Computed values

an extra Tl atom in amorphous Si3N4, mean over cells' lowest sites by DD-PBE0 on r2SCAN geometries (remark: not checked against measurements; a learned potential made the glass; the guest binds to a flaw of the glass in some cells; charge or spin leaves the guest in some cells) => E(+1/+3) - E_VBM 0.73 eV
ferroelectric LiNbO₃ (R3c), P-on-Li substitution by DD-RSH-CAM => E(+2/+4) - E_VBM 4.34 eV, E_CBM - E(+2/+4) 1.95 eV, E(+1/+2) - E_VBM 5.11 eV, E_CBM - E(+1/+2) 1.18 eV, E(0/+1) - E_VBM 5.96 eV, E_CBM - E(0/+1) 0.34 eV
C (Fd-3m), Pt on C's site by DFT-HSE06 (remark: spin-orbit coupling matters here, and is left out; less sure for a partly filled d or f shell; the host's gap may be too narrow) => E(+1/+2) - E_VBM 1.22 eV, E_CBM - E(+1/+2) 4.08 eV, E(0/+1) - E_VBM 2.44 eV, E_CBM - E(0/+1) 2.86 eV
2H-WS2 (P63/mmc), Ga on W's site by DD-RSH-CAM (remark: a lower state may be missing; this method missed its lab check) => E(-1/0) - E_VBM 0.47 eV, E_CBM - E(-1/0) 1.15 eV, E(-2/-1) - E_VBM 0.96 eV, E_CBM - E(-2/-1) 0.66 eV
cristobalite-like GeSe₂ (I4̄2d), B-on-Se substitution by r2SCAN+rVV10 with HSE06 band edges => E(-3/-1) - E_VBM 1.88 eV, E_CBM - E(-3/-1) 0.50 eV
sinoite (Si₂ON₂), Ti-on-Si substitution by G0W0@r2SCAN + r2SCAN relaxation energies (remark: less sure for a partly filled d or f shell; an unsure finite-size correction; a charge may not be stable; the host's gap may be too narrow; not converged with the cell's size; not checked against measurements) => E(-3/-2) - E_VBM 6.85 eV
wurtzite CdS (P63mc), As on Cd's site by DD-RSH-CAM => E(+1/+3) - E_VBM 0.78 eV, E_CBM - E(+1/+3) 2.03 eV, E(0/+1) - E_VBM 2.31 eV, E_CBM - E(0/+1) 0.50 eV
ordered In₀.₁₂₅Al₀.₈₇₅N (Cm), Co-on-Al substitution, atomically ordered alloy, substitution at the 4b Wyckoff site, 4 neighbouring N atoms, average site–N distance 1.89 Å by DFT-HSE06 (remark: less sure for a partly filled d or f shell; the host's gap may be too narrow; this method missed its lab check) => E(0/+1) - E_VBM 0.43 eV, E_CBM - E(0/+1) 4.12 eV, E(-1/0) - E_VBM 2.06 eV, E_CBM - E(-1/0) 2.49 eV